According to DFT-r2SCAN, an O vacancy near the SiO2/4H-SiC interface on the polar basal-plane faces (3.5 Å into the amorphous SiO2 from interface 1, the Si face, (0001), of 4H-SiC against SiO2, total charge 0, reaction: Si-Si + NH3 → Si-NH2 + H-Si) (remark: one path at one site in one model; the bonds that change differ from those named; not checked against measurements) has an energy of reaction (final minus initial state) of -0.42 eV.

According to r2SCAN+rVV10, H_ad–Ru_Mo complex, free-standing 2H-phase MoS2 single layer (remark: not checked against measurements) has an association energy (positive if bound) for neutral defects of 1.37 eV.